Calculated properties

SrZn5 (Pnma), r2SCAN structure, axes b < c < a
functional: r2SCAN + Boltzmann transport with a constant mean free path
remark: this method missed its lab check; a component's sign depends on the scattering that is assumed
ordinary Hall coefficient R_0 at 295 K in a weak field parallel to a (negative for electron-like carriers): 3.85 ×10⁻¹⁰ m³/C
weak-field ordinary Hall coefficient at 295 K with the magnetic field along the b axis: 2.75 ×10⁻¹⁰ m³/C
ordinary Hall resistivity per unit field ρ_H/B at 295 K for weak B along c (negative for electron-like conduction): 4.17 ×10⁻¹⁰ m³/C
direction-averaged ordinary low-field Hall coefficient R_H at 295 K (negative for electrons): 3.59 ×10⁻¹⁰ m³/C

the second intermediate in the aqueous cleavage of the Si-Si bond of Si(SiH3)(CH3)(OH)-SiH3 (a cluster model of silicon with carbon) by F⁻, 3 further explicit waters, etchant at 1 mol/L, associative path; at this point: with the bond broken and a new group on the center
functional: ωB97M-V/SMD//B3LYP-D4
net atomic charge of the silicon centre from intrinsic atomic orbitals: 1.44 e
IAO-derived partial atomic charge on the Si being displaced: -0.23 e
bond order (Wiberg) of the new Si–F linkage: 0.58